InGaZnO4 [P2/m], vacancy of In next to a vacancy of O, Ga and Zn ordered in rows, charge 0, spin 1/2, on the In site with 6 O at a mean 2.19 Å and the O site with 3 In and 1 Zn at a mean 2.12 Å, about Cs symmetry, nucleus: Zn with 5 O at 1.97 to 2.20 Å, 2.02 Å from the atom with the most spin | HSE06 (remark: the isotropic part lacks core polarization) | principal ⁶⁷Zn hyperfine value (smallest in size): -13.6 MHz | principal ⁶⁷Zn hyperfine value (middle in size): -19.3 MHz | principal ⁶⁷Zn hyperfine value (largest in size): -19.8 MHz
wurtzite ZnO [P63mc], N on O's site next to interstitial H, charge +1, spin 1/2, about Cs symmetry, nucleus: Zn with 3 O at 1.90 to 1.93 Å and 1 H at 2.09 Å, 2.76 Å from the atom with the most spin | HSE06 (remark: the isotropic part lacks core polarization) | principal ⁶⁷Zn hyperfine value (smallest in size): -6.64 MHz | principal ⁶⁷Zn hyperfine value (middle in size): -9.04 MHz | principal ⁶⁷Zn hyperfine value (largest in size): -9.88 MHz
cubic indium sesquioxide, Zn at the In position adjacent to an In vacancy (ZnIn–VIn), charge -1, spin 1/2, on the In site with 6 O at a mean 2.18 Å and the In site with 6 O at a mean 2.19 Å, about C1 symmetry, nucleus: Zn with 5 O at 2.04 to 2.17 Å, part of the defect, 2.73 Å from the atom with the most spin | HSE06 (remark: the isotropic part lacks core polarization) | principal ⁶⁷Zn hyperfine value (smallest in size): -1.56 MHz | principal ⁶⁷Zn hyperfine value (middle in size): -2.39 MHz | principal ⁶⁷Zn hyperfine value (largest in size): -2.51 MHz
diamond cubic Si [Fd-3m], In on Si's site next to Zn on Si's site, charge 0, spin 1/2, about Cs symmetry, nucleus: Zn with 3 Si at 2.32 to 2.38 Å and 1 In at 2.89 Å, part of the defect, 2.38 Å from the atom with the most spin | HSE06 (remark: the cell is far too small for this state; the isotropic part lacks core polarization) | principal ⁶⁷Zn hyperfine value (smallest in size): 1.33 MHz | principal ⁶⁷Zn hyperfine value (middle in size): -20.2 MHz | principal ⁶⁷Zn hyperfine value (largest in size): -24.0 MHz